## rutile platinic oxide
mBJ results
calculated TB-mBJ direct–fundamental bandgap difference ΔEg: 0.00 eV

## CsBaTa2S6 (Cm, monoclinic)
mBJ results
calculated TB-mBJ direct–fundamental bandgap difference ΔEg: 0.53 eV

## yttrium selenide fluoride (Pnma, orthorhombic)
mBJ results
calculated TB-mBJ direct–fundamental bandgap difference ΔEg: 0.38 eV

## GaHfSe3 (P3m1, trigonal)
mBJ results
calculated TB-mBJ direct–fundamental bandgap difference ΔEg: 0.94 eV

## magnesium indium selenide (C2/m, monoclinic)
mBJ results
calculated TB-mBJ direct–fundamental bandgap difference ΔEg: 0.07 eV

## Sr2CmTaO6 (P2_1/c, monoclinic)
mBJ results
calculated TB-mBJ direct–fundamental bandgap difference ΔEg: 0.00 eV

## mercury(II) selenide (R-3, rhombohedral)
mBJ results
calculated TB-mBJ direct–fundamental bandgap difference ΔEg: 0.02 eV

## half-Heusler TaRuSb
mBJ results
calculated TB-mBJ direct–fundamental bandgap difference ΔEg: 1.2 eV